First-principles data

Within DFT-PBEsol, Sc3In3TiSe8 in R-3m, rhombohedral is found to have a density of 5.248 g/cm³, a mean distance to the nearest neighbour of 2.712 Å, a lattice constant a of 7.553 Å, a lattice constant c of 22.27 Å and a mean distance from the Ti site to its 6 nearest neighbours of 2.590 Å.
Within DFT-r2SCAN, PtAuO2 in P2/m, monoclinic is found to have a density of 12.46 g/cm³, a mean distance to the nearest neighbour of 2.085 Å, a lattice constant a of 6.014 Å, a lattice constant b of 3.102 Å, a lattice constant c of 6.235 Å and a β of the conventional cell of 103.6 °.
Co2BO3F in R-3c, rhombohedral was studied in DFT-HSE06 (remark: not the ground state), where its density equals 2.855 g/cm³, its mean distance to the nearest neighbour equals 1.610 Å, its lattice constant a equals 5.006 Å, its lattice constant c equals 31.46 Å and its mean distance from the Co site to its 4 nearest neighbours equals 1.954 Å.
Pb6CdSnTe8 in P2/m, monoclinic was studied in DFT-r2SCAN, where its density equals 7.688 g/cm³, its mean distance to the nearest neighbour equals 3.183 Å, its lattice constant a equals 7.919 Å, its lattice constant b equals 4.566 Å, its lattice constant c equals 15.14 Å and its β of the conventional cell equals 100.0 °.
Within DFT-r2SCAN, VNbO4 in I-4m2 is found to have a density of 4.731 g/cm³, a mean distance to the nearest neighbour of 1.978 Å, a lattice constant a of 3.879 Å, a lattice constant c of 9.695 Å and a shortest distance from V to another atom of 1.984 Å.
Within DFT-r2SCAN, Zr3PtNiAgAl3 in P-62c, hexagonal is found to have a density of 7.598 g/cm³, a mean distance to the nearest neighbour of 2.622 Å, a lattice constant a of 6.769 Å and a lattice constant c of 7.891 Å.
C2H10N2Te5 in P21212, orthorhombic was studied in r²SCAN+D3(BJ), where its density equals 4.094 g/cm³, its mean distance to the nearest neighbour equals 1.396 Å, its lattice constant a equals 12.28 Å, its lattice constant b equals 12.50 Å, its lattice constant c equals 3.699 Å and its mean distance from the Te site to its first shell of neighbours equals 1.964 Å.
Within DFT-PBEsol, ZrMnPt2 in Pmmm (remark: not the ground state) is found to have a density of 14.44 g/cm³, a mean distance to the nearest neighbour of 2.786 Å, a lattice constant a of 3.912 Å, a lattice constant b of 3.967 Å, a lattice constant c of 3.975 Å and a mean distance from the Pt site to its 12 nearest neighbours of 2.794 Å.
Mg2Mn2S3Te in R3m was studied in DFT-HSE06, where its density equals 3.158 g/cm³, its mean distance to the nearest neighbour equals 2.486 Å, its lattice constant a equals 4.142 Å, its lattice constant c equals 40.59 Å and its mean distance from the Mn site to its 4 nearest neighbours equals 2.487 Å.
Within DFT-r2SCAN, Ag4Ge in P4/nbm, tetragonal is found to have a density of 9.203 g/cm³, a mean distance to the nearest neighbour of 2.681 Å, a lattice constant a of 6.387 Å and a lattice constant c of 4.459 Å.
HfTi2Te6 in P-31c, trigonal was studied in r²SCAN+D3(BJ), where its density equals 6.830 g/cm³, its mean distance to the nearest neighbour equals 2.787 Å, its lattice constant a equals 6.661 Å and its lattice constant c equals 13.16 Å.
Within DFT-r2SCAN, VRuGa in P63/mmc, hexagonal is found to have a density of 9.040 g/cm³, a mean distance to the nearest neighbour of 2.503 Å, a lattice constant a of 4.311 Å, a lattice constant c of 5.060 Å and a mean distance from the Ru site to its 11 nearest neighbours of 2.662 Å.